DFT results

RbMoO2F3 [No. 74] was studied in r2SCAN+rVV10, where its volume equals 16.3 Å³/atom.